{"formula": "Nb", "sg": "Im-3m", "case": "Ru migration by the vacancy mechanism, path: the lowest for long-range travel, on Nb's site, paired with a vacancy of Nb", "xc": "DFT (r2SCAN)", "remark": "a loosely converged saddle; an unconfirmed saddle", "barrier height for migration [eV]": 1.70}
{"formula": "InAlP2", "sg": "P-4m2", "case": "Sn on P's site", "xc": "DFT (r2SCAN)", "number of unpaired spins in charge state +2": 1, "number of unpaired spins in charge state +1": 0.0, "number of unpaired spins in charge state 0": 1, "number of unpaired spins in charge state -1": 0.0, "μ_Sn in the PAW sphere at defect charge state q = +2 [Bohr magnetons]": 0.21, "μ_Sn in the PAW sphere at defect charge state q = 0 [Bohr magnetons]": 0.21}
{"formula": "elementary step SiCl2N(CH3)2* → N(CH3)2* + SiCl2* on Ti5Si3(0001) with mixed Si/Ti termination", "xc": "r2SCAN+rVV10//rev-vdW-DF2", "remark": "not checked against measurements; run without spin, with rev-vdW-DF2's change with spin added; the program warned about an electronic state", "ΔE of reaction with adsorbates at infinite separation [eV]": -0.19}
{"formula": "Cr_Al at the Σ3 (111)[1-10] STGB in CsCl-type RhAl", "case": "solute coverage of one atom per 0.61 nm²", "xc": "DFT (PBEsol)", "remark": "not checked against measurements; the fracture surfaces are metastable", "effect of solute on work of separation, per solute atom, Rice-Wang (positive = cohesion-enhancing, negative = embrittling), ground-state solute site on either fracture surface [eV]": -0.40}
{"formula": "rutile titanium dioxide", "sg": "No. 136", "case": "gold-for-titanium substitution (AuTi), N↑ − N↓ equivalent to 0 μB at q = -1 and 1 μB at q = -2", "xc": "HSE06 + one-dimensional multiphonon theory", "remark": "depends on the cell's size; the host also self-traps holes; a lower state was found; other routes probably dominate; depends on where the coupling is taken; such values missed their lab check badly, and real capture can be far faster", "hole trapping cross-section at room temperature, direct multiphonon mechanism, trap charge -2 before capture [cm²]": 2.4e-23, "hole trapping cross-section at 150 K, direct multiphonon mechanism, trap charge -2 before capture [cm²]": 1.4e-23, "hole trapping cross-section at 450 K, direct multiphonon mechanism, trap charge -2 before capture [cm²]": 5.9e-23, "direct multiphonon hole capture coefficient at room temperature for the defect in charge state -2 [cm³/s]": 1.7e-16, "local Arrhenius activation energy of the cross-section for capturing a hole at charge -2, near 300 K [eV]": 0.05}
{"formula": "bilayer of GaSe-type GaInSe2 (Se-In-Ga-Se from the bottom) on ZrSe2 in AbC AccA stacking", "case": "registry given bottom first, anions in caps, strained to a shared lattice constant a", "xc": "HSE06 on r2SCAN+rVV10 geometries", "remark": "not checked against measurements", "computed band-gap energy [eV]": 1.32}
{"formula": "interstitial O2 in a-In2O3", "xc": "DD-PBE0", "remark": "a learned potential made the glass; not checked against measurements; it may sooner change its charge at most sites; a lower hop is often missed; one hop doesn't show how mobile it is; the sites that gave a value needn't be typical", "σ of the lowest single-hop migration energy E_m of O2 over void-adjacent sites (q = 0) [eV]": 1.14}
{"formula": "the aqueous oxidation of the Si-C bond of Si(OSiH3)2(OH)-CH3 (a cluster model of a low-k organosilicate) by H2O2 with F⁻", "case": "3 further explicit waters, etchant at 1 mol/L, its parts already together, multistep oxidation", "xc": "PBE0-D3(BJ)/SMD//B3LYP-D4", "remark": "this method missed its lab check; the change with temperature is unreliable", "log10 of the reaction rate per bond in 1/s from the Eyring equation at 80 °C with the preassociated etchant complex at 1 M": -10.5}
{"formula": "bare tetragonal SrTiO3(001), TiO2-ended", "case": "recoil ejection of O from the surface, kick along the outward normal to the O atom, which has 2 O-Sr and 2 O-Ti bonds to the surface and is outermost, 1.21 nm² cell at 0 K, one trajectory after a recoil of 10.23 eV", "xc": "r2SCAN molecular dynamics", "normal component of the O kinetic energy after 4.9 fs [eV]": 9.62, "normal component of the O kinetic energy after 10.1 fs [eV]": 7.79, "normal component of the O kinetic energy after 15.01 fs [eV]": 5.75, "normal component of the O kinetic energy after 22.09 fs [eV]": 3.79, "normal component of the O kinetic energy after 30.63 fs [eV]": 2.53, "normal component of the O kinetic energy after 41.09 fs [eV]": 1.56}
{"formula": "α-cristobalite SiO2(101) with 4.9 single silanols per nm²", "case": "band of the Si-O stretch of O bonded to Hf and Si (mixed with the Hf-O stretch of O bonded to Hf and Si; one mode per cell) at the reacting site before the step Hf-O-H* + Hf(NMe2)4 → Hf-O-Hf(NMe2)3* + HNMe2 (earlier: HfCl4 binds at O-H and loses Cl as HCl, then H2O replaces the grafted group's Cl with OH, releasing HCl (three times)), 1.6 nm² cell", "xc": "r2SCAN+rVV10", "remark": "not checked against measurements", "out-of-plane IR intensity per cell [km/mol]": 370}
{"formula": "Al2Sc", "sg": "Fd-3m", "case": "randomly placed Al vacancies, 5.9 per 100 lattice sites, or 9% of the Al sites, atoms at rest, averaged over directions", "xc": "r2SCAN + Kubo-Greenwood on PBEsol geometries", "residual electrical resistivity [μΩ-cm]": 78.9, "residual resistivity per unit defect concentration [μΩ cm per % of sites]": 13}
{"formula": "initially clean Rh(100) after adsorption of 7.0 H atoms per nm²", "case": "in-plane supercell area: 1.15 nm2", "xc": "rev-vdW-DF2//r2SCAN+rVV10", "remark": "r2SCAN+rVV10 missed its lab check on level shifts", "work function (WF) [eV]": 5.60, "Φ(modified) − Φ(unmodified) [eV]": 0.22}